Calculated properties

## (101) face of alpha-cristobalite SiO2 carrying 4.9 hydroxyls per square nanometre as single silanols, O atom (in C10H25HfN2O; bonded to C and Hf; accepting an H bond from O) of the adsorbed product of the step O-Hf(NEtMe)3* + tBuOH → O-Hf(NEtMe)2(OtBu)* + HNEtMe (earlier: Hf(NEtMe)4 binds at O-H and loses NEtMe as HNEtMe), coverage 0.61 × 10¹⁴ cm⁻²
r2SCAN ΔSCF on r2SCAN+rVV10 geometries results
remark: its lab check passed, but had no case like this; the product may have lower forms
O 1s core-electron binding energy (CEBE) from the adsorbate-free substrate's vacuum level on a scale anchored to one measured line: 536.30 eV
O 1s relative binding energy (substrate line set to zero): -1.67 eV
initial-state contribution to the substrate-referenced oxygen 1s binding-energy shift: -0.84 eV
final-state term of ΔE_B(O 1s) relative to the substrate peak: -0.83 eV